Simulation summary

## Ga$_3$OCl$_5$ in P$\bar{1}$
r2SCAN+rVV10 results
formation energy: -1.40 eV per atom

## K$_2$Ni$_2$(SO$_4$)$_3$ in P2$_1$3, temperature: 300
Boltzmann equation in r2SCAN+U results
mean relative phonon linewidth at room temperature (r2SCAN+U): 18.3 %

## Cs$_2$SrSnO$_3$ in P2$_1$/m
r2SCAN meta-GGA results
mass density: 4.88 g/cc
formation energy ΔE$_{cp}$ relative to the most competing phases: -11 meV/atom
atomisation energy per atom: 4.08 eV per atom

## Tl$_2$ZnSiTe$_4$ in I$\bar{4}$2m
r2SCAN meta-GGA results
theoretical E$_{gap}$: 0.85 eV

## MgBeGeSiN$_4$ in Pc, (210)-oriented surface
r2SCAN meta-GGA results
remark: may be polar
surface energy: 2.12 J m⁻²

## LiY$_3$MgAs$_4$ in R3m, temperature: 300, mass of: Y, mass: 150.4
Boltzmann equation in r2SCAN+rVV10, with Y's mass set to 150.4 results
relative coherence contribution to the lattice thermal conductivity at room temperature (BTE, r2SCAN, one element's mass changed): 0.94 %
Γ$_{4ph}$/Γ$_{total}$ of heat-carrying phonons at room temperature (r2SCAN, BTE, mass of one element changed): 6.4 %
phonon mean free path at 50% cumulative lattice thermal conductivity at room temperature (BTE, r2SCAN, one element's mass changed): 51.5 nm
r2SCAN phonon thermal conductivity in the a direction at room temperature from Boltzmann transport theory with one element's mass artificially altered: 8.19 W m-1 K-1
r2SCAN lattice thermal conductivity κ$_{lat}$ in the b direction at room temperature from the Boltzmann transport equation with one element's mass altered: 8.19 W m-1 K-1
phonon thermal conductivity in the c direction at room temperature from the BTE with r2SCAN force constants and one element assigned a different mass: 5.93 W m-1 K-1

## WSb$_2$O$_8$ in Pc
r2SCAN+rVV10 results
compression modulus: 117 GPa

## ZrNb$_2$N in P4/nmm
isotropic Eliashberg theory in r2SCAN results
superconducting transition temperature from isotropic Eliashberg theory: 11.1 K

## InSbS in Pbam
r2SCAN+rVV10 results
net magnetization: 0.00 μ_B/atom

## Hf2Ta2CN3 in R-3m, (01-15) surface
r2SCAN meta-GGA results
surface energy: 1.80 J m⁻²

## Sr$_2$AgInAsPH$_2$ in R3m
HSE06 hybrid DFT results
remark: with a line 80% as strong at 759 cm⁻¹
strongest IR-active phonon frequency from the HSE06 hybrid functional: 549 cm^-1

## TaW3 in P4/mmm
GGA-PBEsol results
average volume per atom: 16.1 Å³/atom

## ZnAl$_2$O$_4$ spinel in Fd$\bar{3}$m
r2SCAN meta-GGA results
lattice thermal conductivity along the most conductive direction at room temperature (BTE, r2SCAN): 29.10 W m-1 K-1

## AlTi$_4$Si$_2$N$_8$ in P6$_3$mc
r2SCAN meta-GGA results
average volume per atom: 10.0 Å³/atom

## SrHfP$_2$ in R$\bar{3}$m
r2SCAN+rVV10 results
mass density: 6.05 g/cc
atomisation energy per atom: 5.34 eV per atom
density of states at the Fermi level: 0.098 per eV per atom

## CsNa$_3$Ga$_4$Sb$_{16}$ in P2$_1$/m
r2SCAN+rVV10 results
net magnetization: 0.00 μ_B/atom

## ZnCoGa$_4$O$_8$ in F$\bar{4}$3m, temperature: 300
Boltzmann equation in PET-OMat, on a structure that the potential relaxed and DFT didn't results
relative coherence contribution to the lattice thermal conductivity at room temperature (BTE, machine-learned potential): 4.00 %
relative contribution of four-phonon processes to the scattering of heat-carrying modes at room temperature, from the Boltzmann transport equation with a machine-learned potential: 4.0 %
κ-weighted median phonon MFP (MLIP, BTE, 300 K): 113.9 nm
MLIP lattice thermal conductivity in the a direction at room temperature from the phonon BTE: 18.36 W m-1 K-1
lattice contribution to the thermal conductivity along b at room temperature (Boltzmann transport, ML interatomic potential): 18.36 W m-1 K-1
lattice thermal conductivity along the c axis at room temperature (BTE, MLIP): 18.36 W m-1 K-1

## LaLuSc$_2$O$_6$ in Pmc2$_1$, temperature: 300
Boltzmann equation in PET-MAD, on a structure that the potential relaxed and DFT didn't results
relative coherence contribution to the lattice thermal conductivity at room temperature (BTE, machine-learned potential): 31.00 %
relative contribution of four-phonon processes to the scattering of heat-carrying modes at room temperature, from the Boltzmann transport equation with a machine-learned potential: 10.0 %
κ-weighted median phonon MFP (MLIP, BTE, 300 K): 6.2 nm
MLIP lattice thermal conductivity in the a direction at room temperature from the phonon BTE: 1.50 W m-1 K-1
lattice contribution to the thermal conductivity along b at room temperature (Boltzmann transport, ML interatomic potential): 2.11 W m-1 K-1
lattice thermal conductivity along the c axis at room temperature (BTE, MLIP): 1.71 W m-1 K-1

## ordered Mg$_{0.8}$Zn$_{0.2}$S in P3m1, temperature: 300, grain: 20
Boltzmann equation in PET-MAD, on a structure that the potential relaxed and DFT didn't results
average lattice thermal conductivity at room temperature for a grain size of 20 nm (BTE, machine-learning potential): 1.67 W m-1 K-1

## Ca$_2$Te$_7$O$_{16}$ in C2
HSE06 hybrid DFT results
average volume per atom: 17.8 Å³/atom

## KNaBa$_2$Mg$_2$Ga$_2$Se$_8$ in P$\bar{4}$
r2SCAN meta-GGA results
remark: without LO-TO splitting
highest-frequency Γ mode without LO–TO splitting: 324 cm^-1

## InSn$_4$Sb$_7$ in P3m1
r2SCAN+rVV10 results
intermediate-to-maximum principal plasma frequency ratio: 0.98
flat-surface solar absorptance: 16 %
visible light transmittance of a film 10 nm thick: 14 %
Q$_{LSP}$ (−ε′/ε″) at 633 nm: 1.40
reflectance at 633 nm: 83 %
ΔR between polarizations at 633 nm: 2 points

## CdGe$_8$S in R3m, (01$\bar{1}$2)-oriented surface
r2SCAN meta-GGA results
remark: may be polar
surface energy: 0.98 J m⁻²

## PmPt$_2$B$_2$C in P4/mmm
r2SCAN meta-GGA results
mass density: 11.93 g/cc
formation energy ΔE$_{cp}$ relative to the most competing phases: 63 meV/atom
density of states at the Fermi level: 0.31 per eV per atom